Calculated properties

compound  system  functional  remark  O 1s binding energy shift in the initial-state approximation, relative to the O mean in the pristine film [eV]  defect-induced initial-state shift in the O 1s binding energy of the same atom [eV]
amorphous Ga2O3  O atom (bonded to 3 Ga; 2.42 Å from the defect) at an O vacancy holding one H (charge +1; as H on metal; the missing O was bonded to 3 Ga; nearest metals Ga at 1.8 Å, Ga at 2.0 Å, Ga at 2.9 Å, Ga at 3.0 Å and Ga at 3.4 Å)  r²SCAN  not checked against measurements; a learned potential made the glass; without the cell's charged background, about 0.2 eV higher per unit of positive charge; with the core hole its sign may differ  -0.04  0.17
amorphous indium gallium zinc oxide with an atomic ratio of In:Ga:Zn = 4:2:3  O atom (bonded to 2 In and 2 Zn; 3.40 Å from the defect) at interstitial H (charge -1; as a hydroxyl; nearest metals Ga at 2.3 Å, Zn at 2.5 Å, Zn at 2.5 Å, Zn at 2.5 Å and Ga at 2.6 Å)  r²SCAN  not checked against measurements; a learned potential made the glass; it may ionize in a larger cell; metals trap two of the electrons, and in HSE06 such forms are almost never as stable as charge +1; without the cell's charged background, about 0.2 eV higher per unit of positive charge; with the core hole its sign may differ  -0.04  -0.08
amorphous indium gallium zinc oxide with an atomic ratio of In:Ga:Zn = 3:2:1  O atom (bonded to 2 In and 1 Ga; 2.84 Å from the defect) at interstitial H (charge -1; as H on metal; nearest metals Ga at 1.6 Å, In at 2.5 Å, In at 2.7 Å, Ga at 3.2 Å and Ga at 3.3 Å)  r²SCAN  not checked against measurements; a learned potential made the glass; usually not the lowest form at this charge; includes a lasting rearrangement of the glass; without the cell's charged background, about 0.2 eV higher per unit of positive charge; with the core hole its sign may differ  0.06  -0.16
amorphous indium gallium zinc oxide with an atomic ratio of In:Ga:Zn = 1:1:4  O atom (bonded to 4 Zn; 3.37 Å from the defect) at interstitial H (charge -1; as H on metal; nearest metals Zn at 1.6 Å, Zn at 1.9 Å, Zn at 2.6 Å, Zn at 2.8 Å and Zn at 2.9 Å)  r²SCAN  not checked against measurements; a learned potential made the glass; usually not the lowest form at this charge; includes a lasting rearrangement of the glass; without the cell's charged background, about 0.2 eV higher per unit of positive charge; with the core hole its sign may differ  0.24  0.32
a-InGaO (In:Ga = 3:1)  O atom (bonded to 4 In; 3.64 Å from the defect) at an O vacancy holding two H (charge +2; as one H on metal and a hydroxyl; the missing O was bonded to 1 In and 2 Ga; nearest metals Ga at 1.7 Å, Ga at 2.2 Å, In at 2.4 Å, In at 3.2 Å and Ga at 3.4 Å)  r²SCAN  not checked against measurements; a learned potential made the glass; includes a lasting rearrangement of the glass; without the cell's charged background, about 0.2 eV higher per unit of positive charge; with the core hole its sign may differ  0.43  0.10
amorphous indium gallium zinc oxide with an atomic ratio of In:Ga:Zn = 1:1:2  O atom (bonded to 2 In, 1 Ga and 1 Zn; 2.25 Å from the defect) at interstitial H (charge +1; as a hydroxyl; nearest metals Ga at 2.3 Å, Zn at 2.4 Å, Zn at 2.5 Å, Zn at 2.6 Å and In at 3.1 Å)  r²SCAN  not checked against measurements; a learned potential made the glass; without the cell's charged background, about 0.2 eV higher per unit of positive charge; with the core hole its sign may differ  -0.12  0.20
amorphous indium gallium zinc oxide with an atomic ratio of In:Ga:Zn = 1:3:2  O atom (bonded to 1 In, 1 Ga and 1 Zn; 2.50 Å from the defect) at interstitial H (charge -1; as H on metal; nearest metals In at 1.8 Å, Zn at 2.0 Å, In at 2.8 Å, Ga at 2.9 Å and Zn at 3.2 Å)  r²SCAN  not checked against measurements; a learned potential made the glass; usually not the lowest form at this charge; without the cell's charged background, about 0.2 eV higher per unit of positive charge; with the core hole its sign may differ  -0.45  -0.24
low-density a-InGaZnO4 model with ρ = 5.24 g·cm⁻³  O atom (bonded to 1 In and 3 Zn; to 3 Zn without the defect; 3.25 Å from the defect) at interstitial H (charge -1; as a hydroxyl; nearest metals Zn at 2.4 Å, Ga at 2.6 Å, In at 2.6 Å, In at 2.7 Å and Ga at 2.9 Å)  r²SCAN  not checked against measurements; a learned potential made the glass; metals trap two of the electrons, and in HSE06 such forms are almost never as stable as charge +1; without the cell's charged background, about 0.2 eV higher per unit of positive charge; with the core hole its sign may differ  -0.21  0.21